Calculated properties

1. monoclinic zirconium dioxide [#14], V_{O}–Nb_{Zr}, charge 0, spin 1/2, on the O site with 4 Zr at a mean 2.21 Å, about C1 symmetry: HSE06 N↑ − N↓ summed over all Nb atoms 0.80 electrons, N↑ − N↓ summed over all O atoms 0.18 electrons, N↑ − N↓ summed over all Zr atoms 0.02 electrons